First-principles data

DFT-r2SCAN gives Ti₄CN (R3̄m, No. 166) a V/N of 12.8 Å3/atom.

r2SCAN+rVV10 predicts that La₅IrAu₂ (Pbam, No. 55) has a V/N of 29.5 Å3/atom.

r2SCAN+rVV10 gives CsZnI₃ (Cmc2₁, No. 36) a V/N of 42.0 Å3/atom.

DFT-r2SCAN gives Ti₂VSi₂ (P4/mbm, No. 127) a V/N of 14.5 Å3/atom.

r2SCAN+rVV10 gives Y₃GaS₂ (Cmcm, No. 63) a V/N of 21.8 Å3/atom.

DFT-r2SCAN predicts that La₂C₂F (C2/m, No. 12) has a V/N of 17.6 Å3/atom.

vdW-DF-cx gives BiInTe (Pnma) a V/N of 33.3 Å3/atom.

DFT-r2SCAN gives Sc16NiCu32Ga15 (Im-3m) (no spin) a V/N of 14.4 Å3/atom.